Computed values

- Na5MnO4 (space group Pmn2_1), ferromagnetic order: TPSS magnetic moment 0.4 μB per atom
- TiCl3, 2D sheet: revPBE magnetic moment 0.2 μB per atom
- TlCr2CoO6 (space group C2/m): DFT (r2SCAN) magnetic moment 0.0 μB per atom
- Cr3ZnInO8 (space group P63mc): DFT (r2SCAN) magnetic moment 0.5 μB per atom
- MnSiO3 (space group R3c), at a pressure of 2.5 GPa: DFT (PBEsol) magnetic moment 1.0 μB per atom
- CrGeTe3, 2D sheet: DFT (LDA) magnetic moment 0.6 μB per atom
- CsKMnF6 (space group F-43m): DFT (PBEsol) magnetic moment 0.3 μB per atom
- NbMoO5 (space group Amm2), at 2 GPa: HSEsol magnetic moment 0.1 μB per atom
- TiMoS2Te2 (space group P-6m2), -0.75% biaxial strain parallel to (0001): DFT (LDA) magnetic moment 0.0 μB per atom
- VSn2 (space group P6_422), ε = +3.6% along [0001], all other strain components zero: DFT (PBEsol) magnetic moment 0.2 μB per atom
- PbZnTiS4 (space group R3m): DFT (LDA) magnetic moment 0.0 μB per atom
- Mn2SeO4F2 (space group C2/c): DFT (r2SCAN) magnetic moment 0.0 μB per atom
- Cd4MnS5 (space group R3m): DFT (r2SCAN) magnetic moment 0.5 μB per atom
- MgFeO2 (space group Pmmm), -0.5% biaxial strain parallel to (001): DFT (PBEsol) magnetic moment 0.0 μB per atom
- Fe2CoNi (space group P4/mmm), +0.5% uniaxial strain along [001]: LAK magnetic moment 2.1 μB per atom
- FeRhGe (space group P-62m): DFT (PBEsol) magnetic moment 1.0 μB per atom